First-principles data

Ag₃TaSSe₃ [#160] by r2SCAN+D3(BJ)-ATM => calculated bandgap energy 1.91 eV
Rb₅CuSb₂ [#166] by r2SCAN meta-GGA => formation enthalpy -0.47 eV atom⁻¹
PtNi₅Sn₂ [#139] by DFT (PBEsol) (remark: doubtful) => phonon-limited basal-plane resistivity at room temperature 34.82 μΩ·cm, phonon contribution to the c-axis resistivity at room temperature 32.48 μΩ·cm, electron-phonon coupling strength λ 0.084, electron mean free path (EMFP) at room temperature 11.55 nm
Sc₄As₃S [#65], -1% biaxial strain in the (001) plane by r2SCAN meta-GGA => density of electronic states g(E) within roughly 0.2 eV on either side of the Fermi level 0.229 states/eV per atom, E(ε) − E(0) 2.539 meV per atom, average in-plane stress (σxx + σyy)/2 (tensile > 0) -2.087 GPa
GaAlSe₂ [#187], on the lattice of GaAlTe2 by r2SCAN meta-GGA => calculated bandgap energy 0.51 eV
BaMg₃Se₄ [#221] by WC (remark: doubtful: it includes the strain energy of another functional's geometry) => formation enthalpy -1.19 eV atom⁻¹
Mg₂Cd₃S₃Te₂ [#160] by PET-OMat-S+D3(BJ) (machine-learned potential) (remark: without LO-TO splitting) => highest Γ-point phonon frequency 370 cm-1
As₂STeSe [#10] by r2SCAN+rVV10 => As-site bond length averaged over the 6 nearest neighbours 2.706 angstrom
Pt2Mo-type MoNi₂ by DFT (PBEsol) => room-temperature resistivity 15.5 μΩ·cm
YTiAu₂Ge₂ [#156] by r2SCAN meta-GGA => cell volume per atom 19.0 Å3/atom
CdPbSeTe [P3m1], at 3 GPa by r2SCAN+rVV10 => cell volume per atom 30.7 Å3/atom
Ba2TiSnS6 [Fm-3m] by MACE-MPA-0 (machine-learned potential) (remark: without LO-TO splitting) => highest Γ-point phonon frequency 388 cm-1
Y6BiO12 [R-3], -3% biaxial strain in the (11-20) plane by r2SCAN meta-GGA => lowest zone-centre optic mode frequency (negative when imaginary) 118.7 cm-1
scandium digermanide [#63], -1% biaxial strain in the (001) plane by DFT (PBEsol) => lowest zone-centre optic mode frequency (negative when imaginary) 90.79 cm-1
SrLaCuIn [#216] by DFT (PBEsol) => bulk modulus K 44 GPa
SnSTe [#186] by rVV10 (remark: without LO-TO splitting) => highest Γ-point phonon frequency 248 cm-1